Calculated properties

With DFT-PBE, we obtain for a neutral In vacancy (next to 3 N and 1 P) in In2NP (R3m) (28-atom cell) a mean outward NN displacement Δr around the defect of 0.307 Å and a greatest distance moved by any host atom of 0.510 Å.
With DFT-PBEsol, we obtain for NbTaCS (Imm2) a S-wave velocity of the polycrystalline material of 4.114 km s⁻¹ and a Debye temperature ΘD from the average sound velocity of 574.3 K.
With DFT-PBEsol, we obtain for a substitutional Ti impurity at the Lu site in CdLu2S4 (I4_1/amd) (1/8 substitution) a length of lattice vector a of 7.695 Å, a unit-cell edge length c of 10.86 Å, an average distance from the dopant site to its 6 nearest neighbors of 2.492 Å and a volume change per atom of -2.153 %.
Calculations on the (100) surface plane of Y2La4O9 (C2/m) (slab thickness = 13.5 Å) with DFT-PBE yield a conduction band minimum below the vacuum level of 2.24 eV.
With DFT-PBE, we obtain for the (11-20) surface plane of NiPd (P-6m2) (slab thickness = 5.4 Å) a net magnetic moment μ of 0.57 μB per atom.
With DFT (LDA), we obtain for the (001) surface of Sr2CuO4 (I4/mmm) (18.1 Å film) (remark: doubtful) a near-Fermi-level density of states (DOS, window half-width ≈ 0.2 eV) of 0.389 states/eV per atom.
Calculations on HfSSe (Cm) with r²SCAN+D3(BJ) yield a mean spacing of neighbouring layers of 6.082 Å.
Calculations on ordered Sb2Se0.25S2.75 (Pm) with PBE0 yield a calculated band gap of 2.36 eV.
With PBE+D3, we obtain for the (100) surface of CdO (P42/mnm) (12.2 Å film) a conduction band minimum below the vacuum level of 5.23 eV.
With DFT-PBEsol, we obtain for PbSnGe6Te8 (Cm) an E_form of -0.15 eV atom⁻¹.
With SevenNet-l3i5 (machine-learned potential), we obtain for Al3GaTe3Se (Immm) a G_VRH of 29.88 GPa, a Hill Young's modulus EH of 72.88 GPa, a highest zone-center phonon frequency of the computed cell of 273.0 1/cm, a Poisson's ratio (Voigt–Reuss–Hill average) of 0.220, a longitudinal acoustic velocity (polycrystalline average) of 3.968 km s⁻¹ and a S-wave velocity of the polycrystalline material of 2.378 km s⁻¹.
With SCAN, we obtain for the (010) surface plane of ordered In0.75Ga0.25N (Cm) (slab thickness = 3.4 Å) a conduction band minimum below the vacuum level of 4.17 eV.
With DFT (r2SCAN), we obtain for Al substituting for Hg in Cd2HgZnSe4 (P1) (1 in 4) (remark: doubtful: it includes the strain energy of another functional's geometry) a ΔE_sub of -0.80 eV.
With DFT-PBE, we obtain for ordered TiCoSb0.75As0.25 (P-43m) an optical anisotropy Δn (ne − no) of 0.000.
Calculations on I substituting for Te (next to 2 Pd and 1 Pt) in PtPdTe2Se2 (Pm) (1 in 8) with DFT-PBE yield a near-Fermi-level density of states (DOS, window half-width ≈ 0.4 eV) of 0.399 states/eV per atom.
With DFT-PBEsol, we obtain for the (11-20) surface plane of ordered Ba0.5Ca0.5F2 (R-3m) (slab thickness = 6.2 Å) a calculated band gap of 5.37 eV.